DFT results

- Ta in Im-3m: PBEsol DOS within ~0.4 eV of E_F 1.336 states/eV per atom, Voigt–Reuss–Hill shear modulus 64.18 GPa, Young's modulus (Voigt–Reuss–Hill average) 174.4 GPa, second-order elastic constant C11 277.3 GPa, second-order elastic constant C12 169.3 GPa, second-order elastic constant C44 72.03 GPa [measured: shear modulus = 68.6 GPa (bcc), Young's modulus = 186 GPa (wire), C11 = 261 GPa (bcc, single crystal, 300 K, adiabatic), C12 = 154.46 GPa (cubic, single crystal, 298 K), C44 = 82.5 GPa (single crystal)]
- Ge2 Hf1 Ir1 Ni2 in P4mm, #99: optPBE-vdW DOS within ~0.4 eV of E_F 0.755 states/eV per atom
- Sr3MnNi2O9 in P-3m1: PBEsol DOS within ~0.4 eV of E_F 0.962 states/eV per atom, spin polarisation of the electronic states near the Fermi level 29.36 %, largest atomic spin magnetic moment 1.690 Bohr magnetons
- Bi2 O6 Ru1 in C2/m, #12, Te-for-Bi substitution (8-fold site), 1 out of 8: r²SCAN+SOC DOS within ~0.4 eV of E_F 0.324 states/eV per atom
- Mn2Fe2CoPd2Ni in Fmmm: WC DOS within ~0.4 eV of E_F 1.175 states/eV per atom, spin polarisation of the electronic states near the Fermi level -26.07 %, largest atomic spin magnetic moment 3.228 Bohr magnetons
- Ba1 Ge2 Sr1 in Pmc21, #26, La-for-Ba substitution, 1 out of 8: r2SCAN DOS within ~0.4 eV of E_F 0.427 states/eV per atom
- NiAs-type SnCu in P63/mmc, #194, Pd-for-Sn substitution, 1 out of 16: PBEsol DOS within ~0.4 eV of E_F 0.349 states/eV per atom
- Co3PdNi3 in R3: PBEsol DOS within ~0.4 eV of E_F 1.148 states/eV per atom, spin polarisation of the electronic states near the Fermi level -63.43 %, largest atomic spin magnetic moment 1.748 Bohr magnetons